DFT results

RhSbAs (P21/c) by r2SCAN -> calculated density 8.41 g/cm3, decomposition energy ΔE_d (compound minus competing phases) -24 meV atom⁻¹, crystal binding energy relative to isolated atoms 4.18 eV/atom; vs experimental value: density 8.55 g/cm³ (arsenopyrite, 298 K)
Ta2ZnGa2Al3 (P-4m2) by r2SCAN -> calculated density 8.71 g/cm3, decomposition energy ΔE_d (compound minus competing phases) 58 meV atom⁻¹, crystal binding energy relative to isolated atoms 4.49 eV/atom, N(E_F) 0.23 per eV per atom